Simulation summary

tetragonal tantalum phosphide in I4_1md, #109, free-standing [110] NW (diameter 1.57 nm), 58 atoms per repeat, as Ta29P29
functional: r2SCAN
remark: this method missed its lab check on elements' work functions; partly reconstructed from the ideal cut; magnetic here, unlike the bulk, perhaps spuriously
work function: 4.20 eV

tetragonal diplatinum silicide in I4/mmm, #139, substrate-free layer, 1.29 nm thick, parallel to the (001) plane, 9 atomic layers, both faces Si-terminated
functional: RPBE on rescaled r2SCAN geometries
remark: this method missed its lab check on elements' work functions
work function: 4.84 eV

cubic AlOs in Pm-3m, #221, free-standing [111] NW (diameter 0.45 nm), 6 atoms per repeat, as Al3Os3
functional: r2SCAN
remark: this method missed its lab check on elements' work functions
work function: 4.48 eV

Ru(10-10) surface carrying 4.4 adsorbed hydrogen atoms per nm², with no termination before adsorption, 0.92 nm² cell
functional: RPBE//r2SCAN+rVV10
remark: its electronic state is in doubt; r2SCAN+rVV10 missed its lab check on level shifts; r2SCAN+rVV10's magnetism here may be an artefact
work function Φ: 4.98 eV
work function shift with respect to the unmodified surface: 0.41 eV

cubic tantalum mononitride in Fm-3m, #225, substrate-free layer, 1.32 nm thick, parallel to the (100) plane, 6 atomic layers
functional: PBEsol on rescaled r2SCAN geometries
remark: this method missed its lab check on elements' work functions
work function: 3.22 eV

chemisorbed atomic Si adlayer on mixed Al/Cu-terminated θ-CuAl2(101), 1.41 nm² cell
functional: rev-vdW-DF2
remark: lies above a mixture of thinner and denser layers in rev-vdW-DF2
Φ(θ = 10.7 nm⁻²): 4.73 eV
q_Bader per adsorbate (average, 10.7 nm⁻²): -0.49 e

adlayer of vtms on Al/Cu-terminated η2-CuAl(001) (axes b < c < a), 1.23 nm² cell, vtms: vinyltrimethylsilane, SiC5H12
functional: rev-vdW-DF2
Φ(θ = 3.2 nm⁻²): 4.51 eV
q_Bader per adsorbate (average, 3.2 nm⁻²): -1.30 e

Au(100) surface carrying 3.0 adsorbed fluorine atoms per nm², with no termination before adsorption, 1.34 nm² cell
functional: r2SCAN+rVV10
remark: this method missed its lab check on level shifts
work function Φ: 6.15 eV
work function shift with respect to the unmodified surface: 1.03 eV

orthorhombic zirconium disilicide in Cmcm, #63, free-standing [001] NW (diameter 1.56 nm), 42 atoms per repeat, as Zr14Si28
functional: r2SCAN
remark: this method missed its lab check on elements' work functions; partly reconstructed from the ideal cut
work function: 3.78 eV

hexagonal IrAl3 in P6_3/mmc, #194, substrate-free layer, 1.2 nm thick, parallel to the (10-10) plane, 10 atomic layers, both faces Al-terminated
functional: RPBE on rescaled r2SCAN geometries
remark: this method missed its lab check on elements' work functions; partly reconstructed from the ideal cut
work function: 4.08 eV

tetragonal Al3Os2 in I4/mmm, #139, free-standing [100] NW (diameter 0.63 nm), 7 atoms per repeat, as Al4Os3
functional: RPBE on rescaled r2SCAN geometries
remark: this method missed its lab check on elements' work functions
work function: 3.98 eV

adlayer of Cp on Mo/Si-terminated tetragonal MoSi2(110), 1.61 nm² cell
functional: rev-vdW-DF2
Φ(θ = 4.3 nm⁻²): 4.45 eV
q_Bader per adsorbate (average, 4.3 nm⁻²): -0.66 e

adsorbed layer of Cl atoms on Al-terminated Ni2Al3(10-11), 1.21 nm² cell
functional: rev-vdW-DF2
Φ(θ = 8.3 nm⁻²): 5.45 eV
q_Bader per adsorbate (average, 8.3 nm⁻²): -0.81 e
Φ(θ = 9.9 nm⁻²): 5.21 eV
q_Bader per adsorbate (average, 9.9 nm⁻²): -0.82 e
Φ(θ = 10.8 nm⁻²): 5.68 eV
q_Bader per adsorbate (average, 10.8 nm⁻²): -0.80 e

hexagonal vanadium disilicide in P6_222, #180, substrate-free layer, 1.05 nm thick, parallel to the (0001) plane, 5 atomic layers
functional: r2SCAN
remark: this method missed its lab check on elements' work functions; magnetic here, unlike the bulk, perhaps spuriously
work function: 4.03 eV

adsorbate-free W(100), 0.80 nm² cell
functional: r2SCAN+rVV10
remark: r2SCAN+rVV10's magnetism here may be an artefact
work function Φ: 4.43 eV

rearranged bare-surface C54-TiSi2(001) with 5.1 S atoms per nm² adsorbed, 1.57 nm² cell
functional: r2SCAN+rVV10
remark: a rebuilt layer, which a real surface needn't reach
work function Φ: 4.60 eV
work function shift with respect to the unmodified surface: 0.09 eV

Me-amd adsorbates on NiAl(100) with Al termination, 1.49 nm² cell, Me-amd: N,N'-dimethylacetamidinate
functional: rev-vdW-DF2
Φ(θ = 0.7 nm⁻²): 3.42 eV
q_Bader per adsorbate (average, 0.7 nm⁻²): -0.99 e
Φ(θ = 1.3 nm⁻²): 2.81 eV
q_Bader per adsorbate (average, 1.3 nm⁻²): -1.01 e
Φ(θ = 2.0 nm⁻²): 2.40 eV
q_Bader per adsorbate (average, 2.0 nm⁻²): -1.02 e

orthorhombic rhodium silicide in Pnma, #62, free-standing [001] NW (diameter 0.84 nm), 26 atoms per repeat, as Rh13Si13
functional: RPBE on rescaled r2SCAN geometries
remark: this method missed its lab check on elements' work functions; partly reconstructed from the ideal cut
work function: 4.51 eV

orthorhombic nickel monosilicide in Pnma, #62, substrate-free layer, 1.11 nm thick, parallel to the (001) plane, 16 atomic layers, both faces Si-terminated and cut 0.59 Å above the next Ni layer, with 5.9 N atoms/nm² adsorbed in an ordered layer on the top face
functional: r2SCAN
remark: this method missed its lab check on elements' work functions
(Φ_top + Φ_bottom)/2: 4.65 eV

tetragonal tungsten disilicide in I4/mmm, #139, free-standing [100] NW (diameter 2.04 nm), 78 atoms per repeat, as W26Si52
functional: PBEsol on rescaled r2SCAN geometries
remark: this method missed its lab check on elements' work functions
work function: 4.60 eV

tetragonal niobium arsenide in I4_1md, #109, substrate-free layer, 1.13 nm thick, parallel to the (112) plane, 10 atomic layers, unlike faces with the top one Nb-terminated, with 3.2 F atoms/nm² adsorbed in an ordered layer on the top face
functional: PBEsol on rescaled r2SCAN geometries
remark: this method missed its lab check on elements' work functions
(Φ_top + Φ_bottom)/2: 4.43 eV

SiCl adlayer on the Si/Ti-terminated Ti5Si3(0001) surface, 1.44 nm² cell
functional: rev-vdW-DF2
remark: at best metastable in rev-vdW-DF2; the program warned about an electronic state
Φ(θ = 5.6 nm⁻²): 5.19 eV
q_Bader per adsorbate (average, 5.6 nm⁻²): -0.39 e

initially bare Ir(111), after adsorbing 1.3 O per nm², 0.76 nm² cell
functional: RPBE//r2SCAN+rVV10
remark: r2SCAN+rVV10 missed its lab check on level shifts
work function Φ: 5.43 eV
work function shift with respect to the unmodified surface: 0.07 eV

orthorhombic hafnium disilicide in Cmcm, #63, free-standing [100] NW (diameter 0.82 nm), 12 atoms per repeat, as Hf4Si8
functional: PBEsol on rescaled r2SCAN geometries
remark: this method missed its lab check on elements' work functions; partly reconstructed from the ideal cut
work function: 4.19 eV